Simulation summary

| compound | case | theory | remark | core-level Ni 2p3/2 binding energy (from the Fermi level, calibrated to one measured line) [eV] |
|---|---|---|---|---|
| bare NiSi(010), in the setting Pnma, whose b is the shortest axis | surface Ni atom (bonded to 4 Si, and to S of the adsorbate; 0.2 Å above the adsorbate-free surface's top heavy atom) beside reacted SF4 (split into F2S (on Ni) and 2 × F (on Si)), coverage 0.89 per nm² | RPBE ΔSCF on r2SCAN+rVV10 geometries | its lab check passed, but had no case like this; the thin slab distorts; the surface is metastable, as it has a lower form; its calibration, in a metal, may not carry over; other products may be lower | 853.49 |